Calculated properties

Q: What does r2SCAN+D3(BJ) give for HfW₂O₈ [P-3m1]?
A: The elastic constant C11 is 112.3 GPa, the elastic constant C12 is 93.63 GPa, the elastic constant C13 is 27.45 GPa, the elastic constant C33 is 16.64 GPa and the elastic constant C44 is 2.12 GPa.

Q: What does r2SCAN give for ZrFe₂Sn [Fm-3m] (in the ZrRu₂Sn lattice) (remark: doubtful: the cells may be in different spin or electronic states, so their differences needn't come from the stated change)?
A: The elastic constant C11 is 51.84 GPa, the elastic constant C12 is 148.4 GPa and the elastic constant C44 is 85.64 GPa.

Task: estimate the MACE-MPA-0 (machine-learned potential) result for RhAgNiAl₅ [P3m1].
Answer: elastic constant C11 172.3 GPa, elastic constant C12 104.1 GPa, elastic constant C13 59.50 GPa, elastic constant C33 185.7 GPa and elastic constant C44 9.79 GPa

Q: What does PBEsol give for WRuCu [I4mm] (remark: doubtful: the cell is unstable against strain in DFT)?
A: The elastic constant C11 is 255.2 GPa, the elastic constant C12 is 309.8 GPa, the elastic constant C13 is 217.1 GPa, the elastic constant C33 is 389.2 GPa and the elastic constant C44 is 141.1 GPa.

Q: What does PET-OMAD-S (machine-learned potential) give for Ti8InC4 [I4/m]?
A: The elastic constant C11 is 160.0 GPa, the elastic constant C12 is 158.5 GPa, the elastic constant C13 is 83.23 GPa, the elastic constant C33 is 325.6 GPa and the elastic constant C44 is 103.9 GPa.

Task: estimate the SevenNet-0 (machine-learned potential) result for ZnSnSe [R3m] (remark: doubtful: it relaxed to a cell whose proportions differ from the given one's by over 8%).
Answer: elastic constant C11 28.19 GPa, elastic constant C12 14.75 GPa, elastic constant C13 11.54 GPa, elastic constant C33 97.54 GPa and elastic constant C44 -2.15 GPa

Q: What does PBEsol give for Ta₆CuP₂ [P-62m] (remark: doubtful: the cell is unstable against strain in DFT)?
A: The elastic constant C11 is 259.3 GPa, the elastic constant C12 is 279.0 GPa, the elastic constant C13 is 168.5 GPa, the elastic constant C33 is 317.6 GPa and the elastic constant C44 is 104.5 GPa.

Task: estimate the PET-OMat-S (machine-learned potential) result for YAl₆BN₈ [P3m1].
Answer: elastic constant C11 -173.7 GPa, elastic constant C12 596.7 GPa, elastic constant C13 93.39 GPa, elastic constant C33 365.1 GPa and elastic constant C44 -110.6 GPa

Task: estimate the SevenNet-0 (machine-learned potential) result for In₆Rh₂Pt [P-3m1].
Answer: elastic constant C11 91.74 GPa, elastic constant C12 74.97 GPa, elastic constant C13 55.53 GPa, elastic constant C33 72.92 GPa and elastic constant C44 9.85 GPa

Task: estimate the PBEsol result for ScAgSe₂ [P3m1] (in the ScAgS₂ lattice).
Answer: elastic constant C11 126.8 GPa, elastic constant C12 106.3 GPa, elastic constant C13 116.5 GPa, elastic constant C33 169.1 GPa and elastic constant C44 -29.79 GPa

Q: What does SevenNet-0 (machine-learned potential) give for Zr₄TiMg₅ [P4/mmm]?
A: The elastic constant C11 is 77.91 GPa, the elastic constant C12 is 80.83 GPa, the elastic constant C13 is 73.55 GPa, the elastic constant C33 is 74.14 GPa and the elastic constant C44 is 36.03 GPa.

Task: estimate the MACE-MPA-0 (machine-learned potential) result for InS₂ [P-3m1].
Answer: elastic constant C11 71.23 GPa, elastic constant C12 30.08 GPa, elastic constant C13 13.11 GPa, elastic constant C33 63.17 GPa and elastic constant C44 -12.89 GPa